With r2SCAN meta-GGA, we obtain for ZnBeGa2Te5 in P1, triclinic (NSP calculation) a formation energy of -0.4 eV/atom.
Calculations on Cr4Be3 in P6/mmm, hexagonal with GGA-PBE yield a formation energy of 0.0 eV/atom.
With GGA-PBEsol, we obtain for PbMgSc2O5 in Cmcm a formation energy of -2.8 eV/atom.
When Bi2O3 (P21/c) is measured, the formation enthalpy is -573.9 kJ/mol. With r²SCAN+rVV10, we obtain for Bi2O3 (bismuth oxide) in Pmn21, orthorhombic a formation energy of -1.3 eV/atom.
With r²SCAN+U, we obtain for NaFePdF6 in P312, trigonal a formation energy of -2.3 eV/atom.
With rev-vdW-DF2, we obtain for TlO in P4mm, tetragonal a formation energy of -0.5 eV/atom.
Calculations on LuOF in P4/nmm with r2SCAN meta-GGA yield a formation energy of -4.0 eV/atom.
With r2SCAN meta-GGA, we obtain for Li2OsTaO6 in R3, rhombohedral a formation energy of -2.2 eV/atom.
With r2SCAN meta-GGA, we obtain for Sc2Ga3 in Fdd2 a formation energy of -0.6 eV/atom.
Calculations on Li2TiN2 in Ibam with HSE06 hybrid DFT yield a formation energy of -1.0 eV/atom.
With r2SCAN meta-GGA, we obtain for Ca4MgSe3F4 in R-3m, rhombohedral a formation energy of -3.1 eV/atom.
With PBE+U, we obtain for LiCrVF6 in P312, trigonal a formation energy of -3.1 eV/atom.
With GGA-PBE, we obtain for Rb4SiS4 in P-421c, tetragonal a formation energy of -1.1 eV/atom.
Calculations on AlSbO3 in Pcca, orthorhombic with r²SCAN+rVV10 yield a formation energy of -2.3 eV/atom.
With r2SCAN meta-GGA, we obtain for WOs in P4/mmm, tetragonal a formation energy of 0.1 eV/atom.
With r2SCAN meta-GGA, we obtain for MgWO2(O2)2 in C2, monoclinic a formation energy of -1.6 eV/atom.
With GGA-PBE, we obtain for Cs4SrMnS4 in I222 a formation energy of -1.2 eV/atom.
Calculations on Tl2AgPdF6 in Fm-3m, cubic with r2SCAN meta-GGA yield a formation energy of -1.7 eV/atom.
With r²SCAN+rVV10, we obtain for NaNiF3 (sodium nickel fluoride) in Cmcm, orthorhombic a formation energy of -2.6 eV/atom.
Calculations on Cu6VO8Br in Fm-3m with r2SCAN meta-GGA yield a formation energy of -1.1 eV/atom.
Calculations on Pt3Se2Br2 in Immm with r²SCAN+rVV10 yield a formation energy of -0.3 eV/atom.
With GGA-PBE, we obtain for NbB6 in Pm-3m, cubic (NSP calculation) a formation energy of 0.4 eV/atom.
Calculations on KNaPd in Pnma, orthorhombic with r2SCAN meta-GGA yield a formation energy of 0.0 eV/atom.
With PBE0, we obtain for Rb2Ba(CO3)2 in R-3m, rhombohedral a formation energy of -2.0 eV/atom.